## MnPS3 (space group C2/m)
r2SCAN+rVV10 results
layer strain when freed: 0.0 %
layer spacing in the crystal: 6.48 Å
shortest contact between layers: 3.78 Å

## rhombohedral scandium(III) chloride (space group R-3)
r2SCAN+rVV10 results
layer strain when freed: 0.3 %
layer spacing in the crystal: 5.86 Å
shortest contact between layers: 3.66 Å

## orthorhombic V2O2BrCl (space group Pmm2)
r2SCAN+U+rVV10 results
layer strain when freed: 0.0 %
layer spacing in the crystal: 8.17 Å
shortest contact between layers: 3.76 Å

## trigonal Ba3Sr2Mg2Au4 (space group P-3m1)
r2SCAN+rVV10 results
layer strain when freed: -0.5 %
layer spacing in the crystal: 19.69 Å
shortest contact between layers: 4.27 Å

## rhombohedral NbBSe (space group R-3m)
r2SCAN+rVV10 results
layer strain when freed: 0.0 %
layer spacing in the crystal: 9.94 Å
shortest contact between layers: 3.75 Å

## trigonal BaTi8S16 (space group P-3m1)
r2SCAN+rVV10 results
layer strain when freed: 0.0 %
layer spacing in the crystal: 13.41 Å
shortest contact between layers: 3.51 Å

## monoclinic tantalum triselenide (space group P21/m)
r2SCAN+rVV10 results
layer strain when freed: 0.0 %
layer spacing in the crystal: 9.21 Å
shortest contact between layers: 3.81 Å

## trigonal RhSeF (space group P3m1)
r2SCAN+rVV10 results
layer strain when freed: 0.0 %
layer spacing in the crystal: 4.83 Å
shortest contact between layers: 3.08 Å

## rhombohedral SbSe2 (space group R-3m)
r2SCAN+rVV10 results
layer strain when freed: -0.2 %
layer spacing in the crystal: 6.26 Å
shortest contact between layers: 3.67 Å

## monoclinic TaPd2Se3 (space group P21/m)
r2SCAN+rVV10 results
layer strain when freed: -0.2 %
layer spacing in the crystal: 6.27 Å
shortest contact between layers: 3.39 Å

## trigonal MgTi8S16 (space group P-3m1)
r2SCAN+rVV10 results
layer strain when freed: 0.0 %
layer spacing in the crystal: 11.85 Å
shortest contact between layers: 3.50 Å

## rhombohedral CuAlP2S6 (space group R3)
r2SCAN+rVV10 results
layer strain when freed: 0.0 %
layer spacing in the crystal: 6.45 Å
shortest contact between layers: 3.71 Å

## BaSrAuAl (space group R3m)
r2SCAN+rVV10 results
layer strain when freed: 2.0 %
layer spacing in the crystal: 8.44 Å
shortest contact between layers: 4.84 Å

## rhombohedral Ba4Te3 (space group R-3m)
r2SCAN+rVV10 results
layer strain when freed: -1.0 %
layer spacing in the crystal: 16.22 Å
shortest contact between layers: 4.92 Å

## rhombohedral Sb2TeSe2 (space group R3m)
r2SCAN+rVV10 results
layer strain when freed: -0.4 %
layer spacing in the crystal: 9.89 Å
shortest contact between layers: 3.79 Å

## monoclinic IrV3Te8 (space group C2/m)
r2SCAN+rVV10 results
layer strain when freed: -0.9 %
layer spacing in the crystal: 6.79 Å
shortest contact between layers: 3.87 Å